DFT results

Compound; Space group; System; Theory; Remark; Result; expt.
CdHgS₂; Pca2₁; -; r²SCAN; -; "a-axis lattice constant 7.249 Å; lattice constant b 8.356 Å; c 6.821 Å; mass density 6.063 g/cc; average distance from each atom to its closest neighbor 2.551 Å; shortest interatomic contact 2.547 Å"; -
Fe2PtNi; Pmmm; (110) surface, 8.5 Å film; WC; -; net spin moment 1.66 μB/atom; -
BP; Imm2; v_B× defect, -1.2% biaxial strain in the (110) plane, 32-atom supercell; HSEsol; -; "calculated largest spacing between adjacent energy levels near the Fermi level 0.652 eV; calculated E_LUMO − E_HOMO 0.000 eV"; undoped BP (adamantine, F-43m): band gap 2.0 eV (300 K)
SnSiO₄; Cmmm; (010) face, 9.7 Å thin film; LAK; -; calculated electronic band gap 1.97 eV; -
CrMnTe₂; P3̄m1; (112̄0) face, 6.3 Å thin film; GGA-PBE; -; calculated electronic band gap 0.00 eV; -
α-NiS; P63/mmc; (10-10) surface, 8.8 Å film; GGA-PBEsol; -; DOS near E_F (about ±0.2 eV) 0.705 states/eV per atom; -
Hf₂SnSO₅; -; 2D sheet; GGA-PBEsol; doubtful; harmonic average of the effective mass of holes over crystal directions 0.404 mₑ; -
ZrTiS₄; P3̄m1; Zrᵢ× defect, +1% biaxial strain in the (0001) plane, 24-atom supercell; PBE+D3(BJ); -; largest displacement magnitude among host-lattice atoms 0.169 Å; -
CrB-type ZrNi; -; (001) face, 4.0 Å thin film; EAM (force field); -; surface energy σ 2.06 J/m2; -
1T-SnS₂; -; 2D sheet, layer count 1; PBE+D3(BJ); -; "average distance from each atom to its closest neighbor 2.585 Å; thickness t measured between outermost atomic centres 2.973 Å; a-axis lattice constant 3.663 Å"; -
rocksalt ThN; Fm3̄m; Cl_N defect, 1 out of 16; GGA-PBEsol; doubtful; ΔE_sub 1.36 eV; -
FeB-type TiSi; Pnma; (001) surface, 5.0 Å film; rev-vdW-DF2; -; DOS near E_F (about ±0.2 eV) 1.239 states/eV per atom; -
InGaS2; R3m; sheet, 4 layers; HSE06@PBE; doubtful; IP 6.66 eV; -
Ge₂Sn; P3̄m1; (101̄1) face, H-passivated thin film, t = 3.5 Å; GGA-PBE; doubtful: the gap is so narrow that the bands may be crossed or inverted; calculated lowest direct bandgap 0.036 eV; -
MnP-type PdSi; Pnma; (001) surface, 12.2 Å film; GGA-PBEsol; -; E_vac − E_F 4.62 eV; -
SnMoS4; -; sheet; GGA-PBEsol; -; DOS near E_F (about ±0.4 eV) 0.369 states/eV per atom; -